DFT results

Crystal  System  Method  Remark  Electric quadrupole coupling constant C_Q of the O-17 nucleus [MHz]  Quadrupole asymmetry parameter η
amorphous InGaZnO4 of low density (4.75 g/cm³)  O atom (neighbours Ga at 1.92 Å (which has 4 O), In at 2.16 Å (5 O), In at 2.26 Å (5 O), In at 2.49 Å (5 O); 2.73 Å from the defect) at an O vacancy holding one H (charge +1; as H on metal; the missing O was bonded to 2 In, 1 Ga and 1 Zn; nearest metals Ga at 2.0 Å, In at 2.0 Å, In at 2.5 Å, Zn at 2.8 Å and Zn at 3.5 Å)  LAK on r²SCAN geometries  such values missed their lab check; a learned potential made the glass  2.30  0.71